Computed values

Q: What does r2SCAN+rVV10 give for Cs2LiPrBr6 [Fm-3m]?
A: The enthalpy of formation is -2.1 eV atom⁻¹.

Q: What does r2SCAN, from the optical spectrum give for Zr$_2$Cu [I4/mmm, #139]?
A: The free-carrier plasma energy is 3.95 eV.

Q: What does DFT-HSE06 give for caesium hexafluorozirconate [P$\bar{3}$m1, #164]?
A: The calculated direct band gap is 9.18 eV.

Q: What does DFT-r2SCAN give for RbCu4Se3 [P4/mmm]?
A: The enthalpy of formation is -0.5 eV atom⁻¹.